Relaxed structures from a DFT study of these cases:
- MoCl5 adsorbed on a full inhibitor layer of (dimethylamino)trimethylsilane (bound by SiMe3(NMe2) + H* → SiC3H9* + C2H7N; 3.3 per nm²) on Si0.5Ge0.5(100), with OH on each dimer's Si and H on its Ge, on alternate sides of the row
- the reaction O-[C3H9Si]* + MoCl5 → O-MoCl4* + [C3H9Si]Cl at a full inhibitor layer of (dimethylamino)trimethylsilane (bound by SiMe3(NMe2) + H* → SiC3H9* + C2H7N; 3.3 per nm²) on Si0.5Ge0.5(100), with OH on each dimer's Si and H on its Ge, on alternate sides of the row
- the reaction Ge-H* + MoCl5 → Ge-MoCl4* + HCl at a full inhibitor layer of (dimethylamino)trimethylsilane (bound by SiMe3(NMe2) + H* → SiC3H9* + C2H7N; 3.3 per nm²) on Si0.5Ge0.5(100), with OH on each dimer's Si and H on its Ge, on alternate sides of the row
- MoCl5 adsorbed on a full inhibitor layer of (dimethylamino)trimethylsilane (bound by SiMe3(NMe2) + H* → SiC3H9* + C2H7N; 3.3 per nm²), less one molecule per cell, on Si0.5Ge0.5(100), with OH on each dimer's Si and H on its Ge, on alternate sides of the row
- the reaction O-H* + MoCl5 → O-MoCl4* + HCl at a full inhibitor layer of (dimethylamino)trimethylsilane (bound by SiMe3(NMe2) + H* → SiC3H9* + C2H7N; 3.3 per nm²), less one molecule per cell, on Si0.5Ge0.5(100), with OH on each dimer's Si and H on its Ge, on alternate sides of the row
- the reaction Ge-H* + MoCl5 → Ge-MoCl4* + HCl at a full inhibitor layer of (dimethylamino)trimethylsilane (bound by SiMe3(NMe2) + H* → SiC3H9* + C2H7N; 3.3 per nm²), less one molecule per cell, on Si0.5Ge0.5(100), with OH on each dimer's Si and H on its Ge, on alternate sides of the row
- the reaction O-[C3H9Si]* + MoCl5 → O-MoCl4* + [C3H9Si]Cl at a full inhibitor layer of (dimethylamino)trimethylsilane (bound by SiMe3(NMe2) + H* → SiC3H9* + C2H7N; 3.3 per nm²), less one molecule per cell, on Si0.5Ge0.5(100), with OH on each dimer's Si and H on its Ge, on alternate sides of the row

They can include metastable forms and reference structures, such as a clean host or a free molecule. Learned potentials proposed many of the starting structures, and made any amorphous part.

A slab (C9Ge28H48O4Si31), relaxed in r2SCAN+rVV10 with the first 32 atoms held:
120
Lattice="11.0667 0 0 0 11.0667 0 0 0 27.5" pbc="T T F"
H 3.598 0.842 6.015
H 9.121 0.841 6.005
H 4.704 1.916 6.021
H 10.257 1.954 6.036
H 0.807 3.582 6.037
H 6.372 3.599 6.016
H 1.93 4.685 6.029
H 7.483 4.721 6.046
H 9.133 6.326 6.044
H 3.584 6.371 6
H 4.724 7.489 6.036
H 10.237 7.505 6.044
H 0.831 9.102 6.049
H 6.342 9.119 6.042
H 1.928 10.234 6.016
H 7.467 10.225 6.018
Ge 2.767 0 6.959
Ge 8.3 0 6.959
Si 0 2.767 6.959
Ge 5.533 2.767 6.959
Ge 2.767 5.533 6.959
Si 8.3 5.533 6.959
Si 0 8.3 6.959
Si 5.533 8.3 6.959
Si 1.383 1.383 8.343
Ge 6.917 1.383 8.343
Si 4.15 4.15 8.343
Ge 9.683 4.15 8.343
Si 1.383 6.917 8.343
Si 6.917 6.917 8.343
Ge 4.15 9.683 8.343
Ge 9.683 9.683 8.343
Si 2.72 2.812 9.676
Si 0.049 5.512 9.701
Ge 5.537 5.529 9.726
Ge 2.756 8.276 9.739
Si 8.257 8.3 9.686
Si 5.541 11.052 9.713
Ge 0.003 0.044 9.763
Ge 8.336 2.742 9.784
Ge 4.108 1.389 10.989
Ge 9.66 6.891 10.986
Si 1.366 4.136 11.139
Si 6.945 4.162 11.068
Si 1.4 9.693 11.06
Si 9.726 1.411 11.223
Ge 4.153 6.91 11.22
Ge 6.896 9.664 11.154
Ge 5.533 2.781 12.365
Si 8.291 5.538 12.381
Ge 11.059 8.304 12.359
Si 2.762 11.059 12.366
Si 0.041 2.779 12.589
Ge 2.719 5.496 12.633
Si 5.53 8.297 12.624
Ge 8.339 11.062 12.591
Si 1.447 1.295 13.836
Si 6.971 6.84 13.84
Si 4.082 9.758 13.828
Ge 6.84 1.417 13.902
Ge 9.663 4.255 13.899
Si 9.764 9.615 13.855
Ge 4.233 4.09 13.959
Ge 1.27 6.981 13.968
Si 5.02 0.425 15.09
Ge 3.294 2.157 15.116
Ge 7.782 3.299 15.127
Si 6.092 5.061 15.14
Ge 8.762 7.83 15.086
Ge 2.241 8.913 15.109
Si 0.455 10.592 15.064
Si 10.496 6.091 15.227
H 3.018 6.071 16.078
H 0.208 2.663 16.175
H 8.307 8.275 16.487
H 2.932 2.465 16.58
H 8.117 2.943 16.591
H 2.628 8.634 16.57
O 11.028 10.924 16.587
O 5.383 10.955 16.621
O 5.843 5.434 16.709
O 10.81 5.723 16.792
C 3.057 5.77 17.129
H 5.899 0.481 17.174
H 2.74 4.726 17.181
H 5.161 8.389 17.207
C 0.109 2.627 17.264
H 10.238 3.129 17.508
H 0.921 3.225 17.675
H 2.317 6.375 17.654
Si 4.766 6.011 17.823
H 10.445 8.633 17.827
Si 0.114 0.867 17.885
H 8.012 6.513 17.979
H 2.552 0.469 18.118
C 5.14 7.806 18.131
Si 10.455 6.191 18.343
H 8.775 0.749 18.383
H 0.949 8.116 18.429
H 8.366 4.878 18.523
H 6.11 7.93 18.619
C 10.938 7.979 18.55
C 8.639 5.929 18.655
C 1.688 0.441 18.788
H 4.383 8.26 18.777
C 9.687 0.576 18.96
H 4.825 3.942 19.174
H 1.631 10.503 19.215
H 1.397 5.055 19.324
H 9.652 10.623 19.349
C 4.975 5.006 19.377
H 1.877 1.144 19.603
C 0.341 5.161 19.575
H 10.671 8.328 19.552
H 10.984 4.161 19.684
H 8.386 6.213 19.68
H 9.677 1.263 19.811
H 5.972 5.131 19.803
H 4.246 5.304 20.136
H 0.281 5.652 20.551

A slab (C9Cl4Ge28H47MoO4Si31, net moment 1 μB), relaxed in r2SCAN+rVV10 with the first 32 atoms held:
124
Lattice="11.0667 0 0 0 11.0667 0 0 0 30" pbc="T T F"
H 3.598 0.842 6.015
H 9.121 0.841 6.005
H 4.704 1.916 6.021
H 10.257 1.954 6.036
H 0.807 3.582 6.037
H 6.372 3.599 6.017
H 1.93 4.685 6.029
H 7.483 4.721 6.046
H 9.133 6.326 6.044
H 3.584 6.371 6
H 4.724 7.489 6.036
H 10.237 7.505 6.044
H 0.831 9.102 6.049
H 6.342 9.119 6.042
H 1.928 10.234 6.017
H 7.467 10.225 6.018
Ge 2.767 0 6.959
Ge 8.3 0 6.959
Si 0 2.767 6.959
Ge 5.533 2.767 6.959
Ge 2.767 5.533 6.959
Si 8.3 5.533 6.959
Si 0 8.3 6.959
Si 5.533 8.3 6.959
Si 1.383 1.383 8.343
Ge 6.917 1.383 8.343
Si 4.15 4.15 8.343
Ge 9.683 4.15 8.343
Si 1.383 6.917 8.343
Si 6.917 6.917 8.343
Ge 4.15 9.683 8.343
Ge 9.683 9.683 8.343
Si 2.724 2.812 9.67
Si 0.045 5.524 9.722
Ge 5.535 5.523 9.719
Ge 2.747 8.276 9.743
Si 8.267 8.306 9.686
Si 5.556 11.05 9.729
Ge 11.059 0.039 9.762
Ge 8.339 2.731 9.789
Ge 4.114 1.394 10.985
Ge 9.674 6.939 11.016
Si 1.363 4.116 11.132
Si 6.948 4.159 11.054
Si 1.374 9.686 11.06
Si 9.715 1.39 11.236
Ge 4.152 6.905 11.205
Ge 6.944 9.676 11.172
Si 2.733 0 12.327
Ge 5.548 2.785 12.377
Si 8.281 5.553 12.352
Ge 11.05 8.354 12.454
Si 0.038 2.747 12.59
Ge 2.714 5.483 12.617
Si 5.553 8.293 12.585
Ge 8.392 11.045 12.7
Si 4.077 9.744 13.71
Si 1.442 1.269 13.844
Ge 9.643 4.237 13.827
Si 6.973 6.849 13.823
Ge 6.807 1.381 13.946
Ge 4.228 4.093 13.946
Ge 1.268 6.934 13.972
Si 9.842 9.664 14.083
Si 4.919 0.379 15.072
Ge 3.268 2.177 15.082
Ge 7.754 3.369 15.097
Si 6.048 5.106 15.143
Ge 8.763 7.787 15.111
Ge 2.349 8.822 15.066
Si 10.463 6.026 15.217
Si 0.68 10.583 15.277
H 3.034 5.993 16.15
H 2.837 2.546 16.492
H 8.264 8.082 16.53
H 2.865 8.497 16.47
O 5.113 10.694 16.524
Cl 10.384 2.464 16.565
O 5.845 5.485 16.705
O 10.687 5.586 16.768
O 0.711 10.94 16.865
Cl 8.246 10.913 16.966
H 5.432 0.199 17.238
Mo 8.194 2.081 17.227
C 3.089 5.74 17.212
H 2.799 4.691 17.319
H 5.152 8.422 17.259
Cl 5.887 2.344 17.66
H 2.341 6.345 17.724
H 1.036 8.009 17.749
H 10.447 8.601 17.669
Si 4.803 6.031 17.882
H 8.007 5.806 18.053
H 1.386 2.702 18.24
C 5.228 7.812 18.16
C 0.059 7.951 18.229
H 3.4 10.187 18.163
Si 10.471 6.218 18.297
Si 1.198 0.185 18.431
H 2.972 1.939 18.475
H 6.257 7.882 18.522
C 1.912 1.887 18.732
C 8.663 6.323 18.757
H 8.358 7.371 18.785
H 4.584 8.262 18.918
C 2.604 10.125 18.908
H 2.346 9.078 19.042
H 0.152 8.371 19.232
H 10.063 10.346 19.241
Cl 8.578 3.032 19.254
H 4.571 4.108 19.446
H 1.414 5.214 19.409
H 0.011 4.147 19.496
C 5.035 5.094 19.47
C 0.332 5.188 19.534
C 10.794 0.017 19.566
H 10.283 0.975 19.67
H 6.092 4.961 19.711
H 8.483 5.894 19.744
H 1.837 2.055 19.813
H 3.017 10.493 19.853
H 4.577 5.664 20.285
H 0.097 5.562 20.535
H 0.078 10.797 20.563

A slab (C9Ge28H48O4Si31), relaxed in r2SCAN+rVV10 with the first 32 atoms held:
120
Lattice="11.0667 0 0 0 11.0667 0 0 0 27.5" pbc="T T F"
H 3.598 0.842 6.015
H 9.121 0.841 6.005
H 4.704 1.916 6.021
H 10.257 1.954 6.036
H 0.807 3.582 6.037
H 6.372 3.599 6.016
H 1.93 4.685 6.029
H 7.483 4.721 6.046
H 9.133 6.326 6.044
H 3.584 6.371 6
H 4.724 7.489 6.036
H 10.237 7.505 6.044
H 0.831 9.102 6.049
H 6.342 9.119 6.042
H 1.928 10.234 6.016
H 7.467 10.225 6.018
Ge 2.767 0 6.959
Ge 8.3 0 6.959
Si 0 2.767 6.959
Ge 5.533 2.767 6.959
Ge 2.767 5.533 6.959
Si 8.3 5.533 6.959
Si 0 8.3 6.959
Si 5.533 8.3 6.959
Si 1.383 1.383 8.343
Ge 6.917 1.383 8.343
Si 4.15 4.15 8.343
Ge 9.683 4.15 8.343
Si 1.383 6.917 8.343
Si 6.917 6.917 8.343
Ge 4.15 9.683 8.343
Ge 9.683 9.683 8.343
Si 2.72 2.812 9.676
Si 0.049 5.512 9.702
Ge 5.537 5.529 9.726
Ge 2.756 8.276 9.739
Si 8.257 8.3 9.686
Si 5.541 11.052 9.713
Ge 0.003 0.044 9.763
Ge 8.336 2.742 9.784
Ge 4.108 1.389 10.988
Ge 9.66 6.891 10.986
Si 1.366 4.136 11.139
Si 6.945 4.162 11.068
Si 1.401 9.693 11.059
Si 9.726 1.411 11.223
Ge 4.153 6.91 11.22
Ge 6.896 9.663 11.154
Ge 5.532 2.781 12.365
Si 8.291 5.538 12.381
Ge 11.059 8.304 12.359
Si 2.762 11.059 12.366
Si 0.041 2.78 12.589
Ge 2.719 5.495 12.633
Si 5.53 8.297 12.624
Ge 8.339 11.062 12.59
Si 1.447 1.295 13.835
Si 6.97 6.84 13.841
Si 4.082 9.758 13.828
Ge 6.84 1.417 13.901
Ge 9.663 4.255 13.899
Si 9.764 9.615 13.855
Ge 4.232 4.089 13.96
Ge 1.27 6.982 13.967
Si 5.021 0.425 15.089
Ge 3.294 2.156 15.117
Ge 7.781 3.299 15.126
Si 6.092 5.061 15.14
Ge 8.761 7.831 15.085
Ge 2.241 8.913 15.108
Si 0.456 10.592 15.064
Si 10.496 6.093 15.227
H 3.02 6.067 16.073
H 0.204 2.661 16.165
H 8.307 8.276 16.487
H 2.931 2.461 16.581
H 8.115 2.942 16.591
H 2.628 8.634 16.569
O 11.033 10.924 16.588
O 5.387 10.955 16.621
O 5.842 5.432 16.71
O 10.811 5.729 16.792
C 3.056 5.772 17.126
H 5.923 0.472 17.164
H 2.735 4.729 17.182
H 5.167 8.387 17.205
C 0.103 2.63 17.254
H 10.236 3.141 17.495
H 2.317 6.381 17.646
H 0.919 3.224 17.664
Si 4.764 6.011 17.823
H 10.438 8.636 17.832
Si 0.094 0.873 17.883
H 8.01 6.522 17.99
C 5.14 7.805 18.13
H 2.525 0.466 18.158
H 8.746 0.756 18.332
Si 10.454 6.194 18.344
H 0.943 8.123 18.433
H 8.365 4.879 18.506
H 6.108 7.928 18.623
C 10.932 7.983 18.554
C 8.638 5.927 18.655
C 1.651 0.452 18.816
H 4.38 8.262 18.772
C 9.646 0.587 18.93
H 4.811 3.943 19.176
H 1.402 5.073 19.331
H 1.583 10.522 19.257
H 9.604 10.637 19.323
C 4.969 5.006 19.377
H 1.833 1.167 19.623
C 0.342 5.163 19.574
H 10.666 8.33 19.557
H 10.997 4.157 19.67
H 8.388 6.195 19.686
H 9.616 1.28 19.775
H 5.969 5.125 19.8
H 4.245 5.311 20.137
H 0.267 5.643 20.554

A slab (C9Cl5Ge28H48MoO4Si31, net moment 1 μB), relaxed in r2SCAN+rVV10 with the first 32 atoms held:
126
Lattice="11.0667 0 0 0 11.0667 0 0 0 30" pbc="T T F"
H 3.598 0.842 6.015
H 9.121 0.841 6.005
H 4.704 1.916 6.021
H 10.257 1.954 6.036
H 0.807 3.582 6.037
H 6.372 3.599 6.017
H 1.93 4.685 6.029
H 7.483 4.721 6.046
H 9.133 6.326 6.044
H 3.584 6.371 6
H 4.724 7.489 6.036
H 10.237 7.505 6.044
H 0.831 9.102 6.049
H 6.342 9.119 6.042
H 1.928 10.234 6.017
H 7.467 10.225 6.018
Ge 2.767 0 6.959
Ge 8.3 0 6.959
Si 0 2.767 6.959
Ge 5.533 2.767 6.959
Ge 2.767 5.533 6.959
Si 8.3 5.533 6.959
Si 0 8.3 6.959
Si 5.533 8.3 6.959
Si 1.383 1.383 8.343
Ge 6.917 1.383 8.343
Si 4.15 4.15 8.343
Ge 9.683 4.15 8.343
Si 1.383 6.917 8.343
Si 6.917 6.917 8.343
Ge 4.15 9.683 8.343
Ge 9.683 9.683 8.343
Si 2.722 2.824 9.668
Si 0.041 5.523 9.72
Ge 5.546 5.518 9.738
Ge 2.763 8.269 9.735
Si 8.263 8.292 9.688
Si 5.548 11.038 9.721
Ge 11.054 0.052 9.757
Ge 8.328 2.754 9.784
Ge 4.118 1.405 10.962
Ge 9.641 6.895 11.026
Si 1.384 9.685 11.021
Si 1.388 4.157 11.141
Si 6.953 4.158 11.102
Si 9.712 1.43 11.217
Ge 4.16 6.902 11.22
Ge 6.898 9.624 11.163
Si 2.737 0.009 12.281
Ge 5.551 2.749 12.388
Ge 0.014 8.304 12.369
Si 8.27 5.543 12.455
Si 0.042 2.817 12.567
Ge 8.329 11.055 12.57
Ge 2.742 5.513 12.677
Si 5.537 8.242 12.665
Si 4.046 9.765 13.702
Si 1.445 1.319 13.752
Si 9.78 9.648 13.823
Ge 6.82 1.34 13.929
Ge 9.714 4.295 13.925
Ge 4.256 4.062 13.984
Si 6.94 6.778 14.001
Ge 1.285 7.004 14.017
Si 0.44 10.689 15.04
Si 4.906 0.381 15.06
Ge 3.254 2.153 15.084
Ge 7.938 3.142 15.103
Ge 8.777 7.891 15.068
Ge 2.231 9.007 15.056
Si 6.154 4.815 15.311
Si 10.482 6.182 15.305
H 0.417 2.896 16.107
H 3.559 6.398 16.191
H 5.518 8.41 16.203
O 11.035 0.095 16.519
H 2.881 2.45 16.533
H 8.437 2.667 16.458
H 8.477 8.396 16.479
H 2.746 8.825 16.483
O 4.954 10.742 16.547
O 5.802 4.725 16.948
O 10.704 6.03 16.91
H 6.521 7.16 16.963
C 0.236 2.871 17.186
C 3.279 6.365 17.248
C 5.869 8.01 17.155
H 5.155 0.283 17.278
H 2.243 6.685 17.325
H 10.37 3.401 17.375
H 3.329 5.329 17.575
H 6.454 8.788 17.645
H 1.039 3.438 17.662
H 10.982 9.091 17.691
Si 0.158 1.118 17.825
Cl 6.34 1.798 17.963
H 2.594 0.658 18.104
H 1.491 8.403 18.071
Si 4.453 7.46 18.193
H 8.122 6.952 18.32
H 8.821 0.963 18.369
Si 10.629 6.771 18.416
C 0.445 8.404 18.356
Cl 8.265 4.303 18.554
C 1.704 0.646 18.739
Mo 5.946 3.953 18.686
H 3.405 9.62 18.683
C 9.755 0.84 18.919
Cl 3.686 3.447 18.98
C 8.918 7.289 18.975
H 8.87 8.38 19.038
H 1.596 10.719 19.17
H 1.397 5.364 19.331
C 3.789 8.796 19.284
H 9.77 10.902 19.349
H 0.375 8.832 19.362
H 1.886 1.347 19.557
C 0.372 5.609 19.617
H 9.738 1.559 19.742
H 10.883 4.675 19.71
Cl 5.433 6.251 19.695
H 4.609 9.186 19.893
H 8.7 6.878 19.964
H 3 8.449 19.951
H 0.403 6.073 20.607
Cl 6.306 3.433 20.91

A slab (C6Cl4Ge28H39MoO4Si30, net moment 1 μB), relaxed in r2SCAN+rVV10 with the first 32 atoms held:
112
Lattice="11.0667 0 0 0 11.0667 0 0 0 30" pbc="T T F"
H 3.598 0.842 6.015
H 9.121 0.841 6.005
H 4.704 1.916 6.021
H 10.257 1.954 6.036
H 0.807 3.582 6.037
H 6.372 3.599 6.017
H 1.93 4.685 6.029
H 7.483 4.721 6.046
H 9.133 6.326 6.044
H 3.584 6.371 6
H 4.724 7.489 6.036
H 10.237 7.505 6.044
H 0.831 9.102 6.049
H 6.342 9.119 6.042
H 1.928 10.234 6.017
H 7.467 10.225 6.018
Ge 2.767 0 6.959
Ge 8.3 0 6.959
Si 0 2.767 6.959
Ge 5.533 2.767 6.959
Ge 2.767 5.533 6.959
Si 8.3 5.533 6.959
Si 0 8.3 6.959
Si 5.533 8.3 6.959
Si 1.383 1.383 8.343
Ge 6.917 1.383 8.343
Si 4.15 4.15 8.343
Ge 9.683 4.15 8.343
Si 1.383 6.917 8.343
Si 6.917 6.917 8.343
Ge 4.15 9.683 8.343
Ge 9.683 9.683 8.343
Si 2.718 2.814 9.675
Si 0.049 5.512 9.704
Ge 5.537 5.529 9.731
Ge 2.755 8.275 9.735
Si 8.263 8.298 9.687
Si 5.546 11.051 9.713
Ge 0.004 0.044 9.769
Ge 8.335 2.743 9.781
Ge 4.101 1.385 10.981
Ge 9.67 6.897 10.992
Si 1.364 4.134 11.142
Si 6.95 4.162 11.072
Si 1.401 9.684 11.059
Si 9.721 1.42 11.224
Ge 4.144 6.911 11.22
Ge 6.903 9.663 11.152
Ge 5.54 2.766 12.357
Si 8.307 5.533 12.383
Ge 0.009 8.294 12.377
Si 2.765 11.049 12.358
Si 0.038 2.783 12.598
Ge 2.699 5.51 12.641
Si 5.52 8.307 12.613
Ge 8.346 11.063 12.592
Si 1.434 1.27 13.816
Si 6.981 6.865 13.812
Si 4.086 9.763 13.829
Ge 6.82 1.395 13.908
Ge 4.181 4.055 13.935
Ge 9.684 4.282 13.931
Si 9.778 9.621 13.853
Ge 1.272 6.977 14.015
Si 6.116 5.014 15.001
Si 4.994 0.431 15.12
Ge 3.253 2.141 15.11
Ge 7.81 3.261 15.108
Ge 8.744 7.861 15.078
Ge 2.281 8.893 15.132
Si 0.478 10.569 15.089
Si 10.474 6.139 15.295
H 0.006 2.605 16.091
H 8.225 8.338 16.435
H 2.82 2.474 16.534
H 8.058 2.981 16.598
O 5.848 5.328 16.643
H 2.729 8.598 16.565
O 11.061 10.904 16.604
O 5.341 10.988 16.653
O 10.719 5.863 16.874
C 0.013 2.632 17.186
Cl 2.962 5.407 17.151
H 5.431 0.589 17.34
H 0.877 3.226 17.485
H 10.187 3.177 17.495
Si 0.033 0.898 17.884
H 0.6 8.658 17.964
H 2.459 0.577 18.214
Mo 5.028 4.969 18.2
H 8.669 0.696 18.275
H 8.153 6.627 18.257
Si 10.644 6.456 18.439
H 8.895 8.21 18.522
H 1.833 7.529 18.555
C 0.794 7.842 18.666
Cl 4.201 2.94 18.818
C 8.947 7.153 18.787
C 1.576 0.542 18.858
C 9.569 0.56 18.881
Cl 7.013 4.328 19.256
H 1.538 10.618 19.315
H 9.563 10.604 19.268
H 0.929 4.609 19.392
H 10.262 4.278 19.578
C 11.024 5.059 19.605
Cl 4.752 6.71 19.589
H 9.497 1.241 19.733
H 1.72 1.279 19.652
H 0.667 8.249 19.675
H 8.728 7.065 19.855
H 11.053 5.454 20.625
